Q: What does r2SCAN+rVV10 give for Rb2CaPbSb2 (Ibam)?
A: The calculated band gap is 0.54 eV.

Q: What does r2SCAN give for RbCd2F5 (Immm)?
A: The nearest neighbours (Cd–F) is 2.19 Å and the nearest neighbours (Rb–F) is 2.86 Å.